First-principles data

ordered CaAs₀.₂₅P₂.₇₅ [P1] / r2SCAN meta-GGA / min. optical phonon freq. at Γ (imag. as negative) 60.97 1/cm / relative permittivity εr (electronic contribution, averaged over directions) 9.271 / mean long-wavelength refractive index 3.045
PtNi3Al4 [Cmmm] / r2SCAN-L / volume 12.5 Å^3/atom
Au1 Ca2 [I4/mmm], constrained to the Ca₂Rh lattice / SCAN (remark: doubtful) / near-Fermi-level density of states (DOS, window half-width ≈ 0.2 eV) 0.624 states/eV per atom
ZnTlInSnP4 [I-4] / HSE06 hybrid DFT / Γ-point frequency of the computational cell's topmost phonon branch 350.5 1/cm / alloy formation enthalpy from the I-42m parent compounds ZnIn₂SnP₄ and ZnTl₂SnP₄ 0.468 meV atom⁻¹
Ga1 Ge1 In1 N4 Zn1 [Pm], constrained to the ZnInGaSnN₄ lattice / r2SCAN meta-GGA / mean nearest-neighbor separation 1.950 Å / ⟨d⟩ from the Ge site to its 4 NNs 1.944 Å
Ta2Si [I4/mcm] / r2SCAN+SOC / E_f -0.63 eV per atom [observed: formation enthalpy -126.4 kJ/mol (tetragonal)]
CaZrO3 [R-3] / DFT-LDA / relative permittivity εr (electronic contribution, averaged over directions) 4.141 / mean long-wavelength refractive index 2.035 / optical anisotropy Δn (ne − no) -0.141 [observed: CaZrO3 (orthorhombic perovskite, Pnma): refractive index 2.05 (at 589 nm, least principal value)]
Au2 In2 Lu1 [I4/mmm] / LDA (VWN) (remark: doubtful) / near-Fermi-level density of states (DOS, window half-width ≈ 0.2 eV) 0.441 states/eV per atom
Li3Ga3SSe5 [Cm] / BEEF-vdW / near-Fermi-level density of states (DOS, window half-width ≈ 0.4 eV) 0.461 states/eV per atom
Br2 P1 Sb1 Sr4 [I-4m2], at p = 1 GPa / r2SCAN meta-GGA / static k value 12.5
Au1 Sb1 Sn2 [R-3m], (0001) biaxial strain, ε = +1% / HSE06 hybrid DFT / volume 25.9 Å^3/atom
In2 O6 Sn1 Sr1 [R3] / r2SCAN50 / theoretical band-gap energy 6.58 eV
In4Ga2P3As3 [P3m1] / DFT (PBEsol) / K0 64 GPa
beta-silver tetraiodocadmate [I-42m], (100) biaxial strain, ε = +2.4% / DFT (PBEsol) / static k value 6.9
CsRbMg3SiAs4 [P2], +3% shear strain between [010] and [100] / r2SCAN meta-GGA / static k value 11.9
ordered Cd₀.₅Zn₀.₅S₀.₇₅Te₀.₂₅ [P3m1] / MACE-MPA-0 (machine-learned potential) / K0 45 GPa